formula, space group, system, method, remark, result
TaNiCuAl, F-43m, -, HSE, -, lowest optical-branch frequency at the BZ center (negative for an imaginary mode) 147.4 cm-1
ZrTiCu, P4/nmm, -, WC, -, calculated band gap 0.00 eV
Cr3Ge, Pm-3m, -, SevenNet-0 (machine-learned potential), without LO-TO splitting, maximum zone-center phonon frequency (no LO-TO splitting) 233 cm-1
L10 AuCu, P4/mmm, "-2.4% uniaxial strain along [001], other dimensions held", HSE, without LO-TO splitting, maximum zone-center phonon frequency (no LO-TO splitting) 198 cm-1
LiAg2La3O6, C2/m, -, r²SCAN+D4, -, calculated band gap 3.46 eV
WIrNiSi3, Pmm2, -, rVV10, -, calculated band gap 0.00 eV
Zr3C2, R-3m, fixed Ta3C2 cell, TM, -, density of states within about 0.2 eV of the Fermi energy 0.386 states/eV per atom
thortveitite (scandium disilicate), -, -, DD-r²SCANH, -, calculated lowest direct bandgap 8.317 eV